CrSiTe3 (space group R-3) (+2.4% uniaxial strain along [1-100]) was studied in PBEsol+DMFT, where its largest local d moment surviving at long times in the paramagnet equals 3.470 μ_B and its maximum instantaneous local moment of a d shell equals 3.662 μ_B. Within PBEsol+DMFT, NiS6F2 (space group C2/m) is found to have a largest local d moment surviving at long times in the paramagnet of 1.617 μ_B and a maximum instantaneous local moment of a d shell of 1.710 μ_B. YNbSe4 (space group I41/a) was studied in PBEsol+DMFT, where its largest local d moment surviving at long times in the paramagnet equals 0.000 μ_B and its maximum instantaneous local moment of a d shell equals 1.668 μ_B. Ba2VS2Se2 (space group I4/mmm) was studied in PBEsol+DMFT, where its largest local d moment surviving at long times in the paramagnet equals 0.877 μ_B, its maximum instantaneous local moment of a d shell equals 1.945 μ_B and its effective mass enhancement equals 1.734.